DFT results

Q: What does DFT-HSE06 give for Zr2Se (P6_3/mmc)?
A: The lowest Γ-point phonon frequency excluding acoustic modes (imaginary reported as negative) is 85.74 cm-1.